DFT results

Within DFT (PBEsol), CaMg5Se6 (space group P31m) is found to have a me* of 0.20 m_0.
Within SCAN+rVV10, monoclinic LuS2 (space group No. 12) is found to have a me* of 0.41 m_0.
Within hybrid DFT (HSE06), tetragonal Sr2TeH2 (space group No. 139) is found to have a me* of 0.37 m_0.
Within HISS+SOC, tetragonal AgLaOSe (space group No. 129) is found to have a me* of 0.30 m_0.
orthorhombic AlYN2 (space group No. 33) was studied in r2SCAN+D3(BJ), where its me* equals 0.83 m_0.
triclinic Zn2CuP2O8 (space group No. 2) was studied in DFT (r2SCAN) (remark: doubtful), where its me* equals 5.10 m_0.
Within HISS, orthorhombic Na3H2I (space group No. 71) is found to have a me* of 0.46 m_0.
monoclinic BaSbO3 (space group No. 12) was studied in DFT (LDA) (remark: doubtful), where its me* equals 0.27 m_0.
orthorhombic CdPb2S3 (space group No. 63) was studied in DFT (r2SCAN), where its me* equals 0.45 m_0.
Within DFT (r2SCAN), MgCd2ZnS4 (space group R3m) is found to have a me* of 0.20 m_0.
A two-dimensional (2D) nanosheet of trigonal SnHf2S6 (space group No. 162) (1L) was studied in optB88-vdW, where its me* equals 0.38 m_0.
monoclinic ordered Ta0.25Nb0.75NO (space group No. 8) was studied in DFT (r2SCAN) (remark: doubtful), where its me* equals 1.45 m_0.
Within r2SCAN+D3(BJ), orthorhombic Sn2CaO3 (space group No. 62) is found to have a me* of 0.52 m_0.
Within DFT (r2SCAN), CaBiO2I (space group Cmcm) is found to have a me* of 0.61 m_0.
monoclinic Zn2Pd3O8 (space group No. 12) was studied in DFT (r2SCAN) (remark: doubtful), where its me* equals 1.12 m_0.
Within HSE06+D3(BJ), a two-dimensional (2D) nanosheet of rhombohedral AcFBrI (space group No. 160) (number of layers: 2) is found to have a me* of 0.53 m_0.
A two-dimensional (2D) nanosheet of trigonal Sn3S5Se (space group No. 157) (number of layers: 2) was studied in HSE06+D3, where its me* equals 0.35 m_0.
Within MS0, tetragonal AgLiSO4 (space group No. 82) is found to have a me* of 0.64 m_0.
Within HSE12, a two-dimensional (2D) nanosheet of monoclinic ordered GaTe0.5Se0.5 (space group No. 12) (number of layers: 3) (remark: doubtful) is found to have a me* of 0.21 m_0.
Within DFT (r2SCAN), a two-dimensional (2D) nanosheet of monoclinic PbGe2Br6 (space group No. 12) (number of layers: 3) is found to have a me* of 0.31 m_0.
Within hybrid DFT (HSE06), monoclinic Cs4Sb2O5 (space group No. 8) is found to have a me* of 1.01 m_0.
Within DFT (PBEsol), hexagonal NaRb2P (space group No. 194) is found to have a me* of 0.12 m_0.
Within DFT (r2SCAN), Rb2VF2Cl4 (space group C2/m) (remark: doubtful) is found to have a me* of 8.32 m_0.
Within BLYP, monoclinic Au3AgCa2Ge2S8 (space group No. 3) is found to have a me* of 0.35 m_0.
Within DFT (PBEsol), triclinic ordered CdBe2Se2.5S0.5 (space group No. 1) is found to have a me* of 0.22 m_0.
Within DFT (PBEsol), tetragonal ZrGeO4 (space group No. 141) is found to have a me* of 0.57 m_0.
hexagonal GaB5N6 (space group No. 189) was studied in vdW-DF3-opt2, where its me* equals 0.96 m_0.
orthorhombic ordered Sc0.4In0.4Ga0.2N (space group No. 71) was studied in DFT (r2SCAN), where its me* equals 0.16 m_0.
orthorhombic TeSeO4 (space group No. 46) was studied in MS2, where its me* equals 0.53 m_0.
rhombohedral Sn2S3 (space group No. 148) was studied in DFT (LDA) (remark: doubtful: the gap is so narrow that the bands may be inverted), where its me* equals 0.28 m_0.
Within TM, trigonal Sn2TeS6 (space group No. 162) is found to have a me* of 0.61 m_0.
Within r2SCAN+D3(BJ), a two-dimensional (2D) nanosheet of monoclinic Sb6S4Te5 (space group No. 8) (1L) is found to have a me* of 0.17 m_0.